Calculated properties

Compound	Theory	Remark	Result
amorphous Ti59Mo27Pd14	DFT-r2SCAN	a learned potential made the glass; this method failed its lab check	total thermal conductivity (100 K) 2.10 W/(m K); total thermal conductivity (150 K) 2.98 W/(m K); total thermal conductivity (200 K) 3.80 W/(m K); total thermal conductivity (250 K) 4.62 W/(m K); total thermal conductivity (400 K) 7.06 W/(m K); total thermal conductivity (500 K) 8.70 W/(m K)
non-crystalline Mo38Ni10Ta52	DFT-r2SCAN	a learned potential made the glass; some cells are partly ordered; this method failed its lab check	total thermal conductivity (600 K) 12.0 W/(m K)
non-crystalline La24W76	DFT-r2SCAN	a learned potential made the glass; the alloy has partly unmixed; this method failed its lab check	total thermal conductivity (100 K) 1.90 W/(m K); total thermal conductivity (150 K) 2.73 W/(m K); total thermal conductivity (200 K) 3.56 W/(m K); total thermal conductivity (250 K) 4.39 W/(m K); total thermal conductivity (400 K) 6.90 W/(m K); total thermal conductivity (500 K) 8.59 W/(m K)